Calculated properties

| compound | space group | functional | E_form [eV atom⁻¹] | lab value |
|---|---|---|---|---|
| Pd48Zn6As | Pmm2 | r2SCAN meta-GGA | -0.15 | - |
| triclinic Y10O9(O2)6 | P1, triclinic | r2SCAN+rVV10 | -3.15 | - |
| rhombohedral barium tin telluride (BaSnTe2) | R-3m, rhombohedral | r2SCAN+rVV10 | -1.13 | - |
| trigonal magnesium iron oxide (Mg2FeO3) | P-3m1, trigonal | HSE06 hybrid DFT | -2.37 | - |
| orthorhombic lithium molybdate | Pnma, orthorhombic | r2SCAN+U+rVV10 | -2.15 | Li2MoO4 (R-3): formation enthalpy -363.36 kcal/mol, or -2.251 eV/atom (298 K) |
| Ir2Si3S3 | R-3 | r2SCAN meta-GGA | -0.74 | - |
| cubic YbCu2 intermetallic | Fd-3m, cubic | r2SCAN meta-GGA | -0.17 | - |
| Hf2TiNb4C5 | P3m1 | r2SCAN meta-GGA | -0.81 | - |
| Al3Si7C8N2 | P-4m2 | r2SCAN meta-GGA | -0.48 | - |
| tetragonal beryllium gallium tin arsenide (BeGa2SnAs4) | I-4, tetragonal | r2SCAN meta-GGA | -0.35 | - |
| trigonal Ca4Bi9CdSbO30 | P312, trigonal | r2SCAN+rVV10 | -1.49 | - |
| orthorhombic zirconium oxide (Zr8O15) | Pmm2, orthorhombic | r2SCAN meta-GGA | -3.61 | - |
| Sc4InN5 | I4/m | r2SCAN meta-GGA | -1.71 | - |
| AcWN3 | Pca21 | HSE06 hybrid DFT | -1.00 | - |
| MnTi7O16 | P-1 | r2SCAN meta-GGA | -3.14 | - |
| tetragonal Sr2ZrGeO6 | I4/m, tetragonal | PBE0 | -2.90 | - |
| Ni3InN | Pm-3m | r2SCAN+rVV10 | -0.17 | - |
| BaSi3O7 | Ama2 | r2SCAN meta-GGA | -3.12 | - |
| Sr3LuInO6 | R-3c | r2SCAN meta-GGA | -2.92 | - |
| tetragonal copper tantalum palladium telluride (Cu2TaPdTe4) | P-42m, tetragonal | r2SCAN meta-GGA | -0.31 | - |
| rhombohedral magnesium titanium oxide (Mg22Ti6O27) | R-3m, rhombohedral | r2SCAN meta-GGA | -2.85 | - |
| monoclinic sodium titanium niobium nitride (NaTi2Nb2N5) | C2/m, monoclinic | r2SCAN meta-GGA | -1.38 | - |
| YPd5Ag4 | Cmmm | r2SCAN meta-GGA | -0.39 | - |
| tetragonal hafnium silicon telluride | P4/nmm, tetragonal | r2SCAN meta-GGA | -0.79 | - |